compound & space group & case & method & remark & result \\
\hline
MnCoGe & Pnma & (010) surface, 7.4 Å film & HSE06 & - & density of states N(E) averaged over approximately E$_F$ ± 0.2 eV 0.222 states/eV per atom; spin polarization near E$_F$ -3.60 %; maximum site-projected spin moment 4.147 μB \\
SnPt$_3$ & P6$_3$/mmc, No. 194 & (10$\bar{1}$0) surface, slab thickness = 9.8 Å & r2SCAN & - & density of states N(E) averaged over approximately E$_F$ ± 0.2 eV 0.769 states/eV per atom \\
PdTa$_5$ & P4/mmm, No. 123 & (110) surface, slab thickness = 4.6 Å & r2SCAN & - & density of states N(E) averaged over approximately E$_F$ ± 0.2 eV 1.173 states/eV per atom \\
InIrNb & P$\bar{6}$2m, No. 189 & (10$\bar{1}$0) surface, slab thickness = 13.3 Å & r2SCAN & - & density of states N(E) averaged over approximately E$_F$ ± 0.2 eV 0.520 states/eV per atom \\
PtSr$_2$Ba$_3$ & Immm, No. 71 & - & HSE06 & - & density of states N(E) averaged over approximately E$_F$ ± 0.2 eV 0.845 states/eV per atom \\
NiPdCo$_3$Fe$_5$ & P4mm, No. 99 & (110) surface, slab thickness = 7.6 Å & r2SCAN & - & density of states N(E) averaged over approximately E$_F$ ± 0.2 eV 0.570 states/eV per atom; maximum site-projected spin moment 3.315 μB \\
C11b MoGe$_2$ & - & - & HSE06 & - & density of states N(E) averaged over approximately E$_F$ ± 0.2 eV 0.072 states/eV per atom \\
Al$_8$Mo$_2$Nb & C2/m, No. 12 & (100) surface, slab thickness = 4.5 Å & r²SCAN+D3(BJ)-ATM+SOC & - & density of states N(E) averaged over approximately E$_F$ ± 0.2 eV 0.423 states/eV per atom \\
W$_4$Ti & I4/m, No. 87 & (110) surface, slab thickness = 10.0 Å & PBEsol & - & density of states N(E) averaged over approximately E$_F$ ± 0.2 eV 0.900 states/eV per atom \\
Zr$_2$Sc$_2$N$_3$ & C2/m, No. 12 & (001) surface, slab thickness = 10.9 Å & PBEsol & - & density of states N(E) averaged over approximately E$_F$ ± 0.2 eV 0.590 states/eV per atom \\
V$_8$N & P4$_2$/mnm, No. 136 & (100) surface, slab thickness = 12.9 Å & r²SCAN+rVV10 & - & density of states N(E) averaged over approximately E$_F$ ± 0.2 eV 1.030 states/eV per atom \\
AlInPd$_2$ & - & thin film exposing the (110) face, ~9 Å thick, outermost Al replaced by Ga & rMS-RPBEl & doubtful & density of states N(E) averaged over approximately E$_F$ ± 0.2 eV 0.332 states/eV per atom \\
BiSn$_3$Au$_3$ & R$\bar{3}$, No. 148 & (0001) surface, slab thickness = 12.1 Å & r²SCAN+SOC & - & density of states N(E) averaged over approximately E$_F$ ± 0.2 eV 0.495 states/eV per atom \\
Pd5Al2 & C2/c & (001) surface, 3.6 Å film & r²SCAN+SOC & doubtful & density of states N(E) averaged over approximately E$_F$ ± 0.2 eV 0.346 states/eV per atom \\
Co2Pd2Ni5 & - & (100) film, about 10 Å thick (on the ordered crystal's own axes), with Mn for the outermost Co & WC & - & density of states N(E) averaged over approximately E$_F$ ± 0.2 eV 1.149 states/eV per atom; spin polarization near E$_F$ -67.67 %; maximum site-projected spin moment 4.141 μB \\
RuWGe$_2$ & Fm$\bar{3}$m, No. 225 & (110) surface, slab thickness = 8.6 Å & HSEsol+SOC & - & density of states N(E) averaged over approximately E$_F$ ± 0.2 eV 0.536 states/eV per atom \\